An O atom (bonded to 1 In and 2 Zn; to 2 In and 2 Zn without the defect; 3.35 Å from the defect) at interstitial H (charge +1; as a hydroxyl; nearest metals In at 2.6 Å, Ga at 2.6 Å, In at 3.0 Å, Ga at 3.0 Å and Zn at 3.5 Å) in InGaZnO4 (amorphous, low density, 5.53 g/cm³) was studied in LAK on r2SCAN geometries (remark: such values missed their lab check; a learned potential made the glass; includes a lasting rearrangement of the glass), where its C_Q(¹⁷O) equals 2.78 MHz.